Within rev-vdW-DF2, subsurface interstitial N under the Al-terminated θ-CuAl2(001) surface (the most weakly bound atom of an adsorbed layer of 9.6 N atoms/nm² (7 per cell), with the others left on the surface, most stable site 2.15 to 5 Å deep) (remark: the layer reconstructs the surface, and other reconstructions may be lower; a whole plane shifted sideways, so it may depend on the slab's size; metastable, as a structure with another adatom moved lies lower) is found to have a z(N) − z(top atoms of clean surface) of -3.59 Å, a nearest-neighbor N–Al distance of 1.87 Å, a distance between N and its nearest N neighbour in the adsorbed layer of 4.83 Å and a N Bader charge of -2.39 e.